Simulation summary

K₂Zn₂PAs (space group P6̄m2, #187) | r²SCAN | volume per atom: 25.2 Å3/atom
Na₂CaMgAs₂ (space group P4̄m2, #115) | r²SCAN | volume per atom: 26.1 Å3/atom